First-principles data

CaScCu2Ga2 in P-3m1
functional: vdW-DF
remark: doubtful: it includes the strain energy of another functional's geometry
enthalpy of formation: -0.44 eV atom⁻¹

monoclinic Pt2AgSe4 in P2/m, P dopant on a Se site (P_Se) (next to 1 Ag and 3 Pt), 1 in 16
functional: DFT (PBEsol)
calculated E_gap (HOMO-LUMO): 0.000 eV

monoclinic NaAg2Tl3S6 in C2/m
functional: DFT (PBEsol)
enthalpy of formation: -0.26 eV atom⁻¹

trigonal PdNiAuIn2 in P3m1
functional: DFT (PBEsol)
enthalpy of formation: -0.29 eV atom⁻¹

RhCo in C2/m, (001) surface, 17.3 Å film
functional: DFT (r2SCAN)
remark: doubtful
workfunction: 4.55 eV

rhombohedral Ti3InS6 in R-3, (11-20) slab, 5.8 Å film
functional: r2SCAN+D3(BJ)-ATM
mean density of states in a window of roughly ±0.2 eV centred on EF: 0.547 states/eV per atom

tetragonal NbAsO5 in P4/n, (100) slab, 16.5 Å film
functional: PET-OMat-S (machine-learned potential)
surface formation energy: 0.94 J m-2

monoclinic AuInSn in Cm, Pb dopant on an In site (Pb_In) (site 2 of 4), 1 in 12
functional: DFT (LDA)
remark: doubtful: it includes the strain energy of another functional's geometry
substitution energy: 0.47 eV

La4SbSe2S in Imma, (110) surface, 15.2 Å film
functional: vdW-DF3-opt1
workfunction: 2.99 eV

DyPd2Sn in Fm-3m, (110) surface, 9.5 Å film
functional: DFT (PBEsol)
surface formation energy: 0.92 J m-2

rhombohedral Zr3NbTe8 in R-3m, free-standing 2D crystal, 2 layers
functional: HSE06+D3(BJ)
calculated VBM–CBM gap: 0.00 eV

tetragonal ScMo2Al4 in I4/mmm
functional: DFT (PBEsol)
volume per atom: 16.3 A^3/atom